When the (100) surface of CaCu2P2 [P4/nmm] (7.9 Å film) is calculated with BEEF-vdW (remark: doubtful: it includes the strain energy of another functional's geometry), the surface energy γ is 0.82 J/m^2.